{"formula": "migration of manganese in the plane of the coincidence interface between Cu(111) and the Ti-terminated (111) face of TiN", "case": "near-coincidence 4:3 cell, rotated through 30°, TiN layer under -2.4% and -2.4% in-plane strain", "xc": "RPBE", "remark": "the same calculation in r2SCAN missed its lab check; an idealized interface", "energy of the substitutional Mn above the most stable state of Mn there [eV]": 0.00, "energy of the pair of substitutional Mn and a vacancy on Cu sites above the most stable state of Mn there [eV]": 0.89}